DFT results

According to r2SCAN with HSE06 band edges, the P$_{Si}$ defect in CdSiP$_2$ (cadmium silicon phosphide) (No. 122) has a (1+/0) thermodynamic transition level above the valence band edge of 1.80 eV, a donor ionization energy (1+/0) of 0.21 eV, an acceptor ionization energy (0/1-) of 1.81 eV and a (0/1-) thermodynamic transition level below the conduction band edge of 0.20 eV. According to RPA+ on HSE06's orbitals, interstitial Zn (Zn$_{i}$) diffusion in AlN (aluminum nitride) (doubly positive) (remark: this method missed its lab check) has a (0 0 1) in-plane migration barrier of 0.91 eV.